Calculated properties

## 3R-tungsten disulphide (R3m), selenium incorporated on the sulfur sublattice (site 1 of 2), site fraction 1/24
r2SCAN+D3(BJ) results
theoretical max. energy gap near EF: 1.143 eV
theoretical HOMO-LUMO gap: 1.143 eV
experiment: undoped WS2 (3R, R3m): optical gap 2.07 eV

## ordered AlP₀.₅Sb₀.₅ (P3m1)
PBE+D3(BJ) results
V/N: 24.7 Å³ per atom